Formula  Space group  System  Theory  Remark  Sole stable charge state [e]
BiSbTe3  P2/m  W_Bi center, an ordered alloy  DD-RSH-CAM  this method missed its lab check  0.00
ordered Mg0.75Cd0.25Te  P-43m  Na_i center, an ordered alloy  r2SCAN+rVV10 with HSE06 band edges  the carriers may be the host's own; a lower state may be missing; a further charge may be stable  1
Ga3AlP4  P-43m  Gd on Al's site, an ordered alloy  r2SCAN with HSE06 band edges  -  0.00
ordered Mg0.125Zn0.875Se  F-43m  Ar_i center, an ordered alloy  r2SCAN with HSE06 band edges  a lower state may be missing  0.00
α-As2Te3  -  Gd_As center, on the 4i site with 3 Te neighbours at a mean 2.67 Å  DD-RSH-CAM  a lower state may be missing; this method missed its lab check  0.00
ordered Ga0.25Al0.75P  P-43m  Sb_P center, an ordered alloy  DD-RSH-CAM  -  0.00
luzonite Ga0.75Al0.25As  -  In_Al center, an ordered alloy  HSE06  -  0.00
ordered Ga0.5Al0.5Sb  P-4m2  Gd_Ga center, an ordered alloy  DD-RSH-CAM  -  0.00